DFT results

r2SCAN + SOC predicts that holes in BiSb3Te6 (space group R3m, #160) (remark: The undoped crystal's own electrons and holes change the coefficient by 10 μV/K or more up to 10¹⁹ per cm³ at 300 K, up to 10¹⁹ at 600 K and up to 10²⁰ at 900 K, and the second set's often at heavier doping and lower temperature too. Those values hang on the gap, and on giving electrons and holes the same relaxation time. r2SCAN usually makes a gap too narrow. HSE06 gives these bands a gap of 0.13 eV) has a thermoelectric power at 600 K and a carrier density of 1e+21 cm⁻³ of 46 μV K⁻¹.